DFT results

Task: estimate the optB88-vdW//rev-vdW-DF2 result for the dissociation of adsorbed SiCl2F2 into adsorbed SiClF2 and adsorbed Cl on the Si-terminated (021) surface of ZrSi2 (c < a < b setting) (remark: the same calculation in rev-vdW-DF2 missed its lab check; DFT didn't follow the whole path).
Answer: ETS − EIS, with the adsorbed reactant as initial state 0.33 eV and transition-state energy referenced to the vapor-phase reactant -0.07 eV

Q: What does RPBE//rev-vdW-DF2 give for *Ru(CH2CHCH2)2 → *Ru(CH2CHCH2)(CH2CHCH) + *H over Ru(0001)?
A: The ETS − EIS, with the adsorbed reactant as initial state is 0.32 eV.

Q: What does optB88-vdW//rev-vdW-DF2 give for the reaction Ir(EtCp)(CO)2* → Ir(cyclo[C(CHCH3)CHCHCHCH])(CO)2* + H* on Ir(111) precovered with 5.6 CO per nm² (1.61 nm² cell) (remark: the same calculation in rev-vdW-DF2 missed its lab check on clean surfaces' barriers)?
A: The ETS − EIS, with the adsorbed reactant as initial state is 0.84 eV.

Q: What does RPBE//rev-vdW-DF2 give for the reaction Rh(C2H4)2(Cp)* → Rh(cyclo[CCHCHCHCH])(C2H4)2* + H* on Rh(211) precovered with 7.9 O per nm² (simulation cell of 1.78 nm² in the surface plane) (remark: the layer rearranges into a higher form than its reference, and a lower one may exist; an adsorbate's ring lies on the surface, and has nearly left its metal; an adsorbed state may be short-lived; the barrier may be too high, as the path starts above the reactants' lowest state; the reactant is unbound in this method, so this means little)?
A: The ETS − EIS, with the adsorbed reactant as initial state is 1.52 eV.